DFT results

According to GGA-PBEsol, monoclinic Ca4SrO5 (space group C2/m) (-1.6% (001) biaxial strain) has a cell volume per atom of 14 A^3/atom.
At the DD-r²SCANH level, rhombohedral In4Ba3O9 (space group R-3) (in the Ba3Sc4O9 lattice) shows a calculated E_g^dir of 4.510 eV.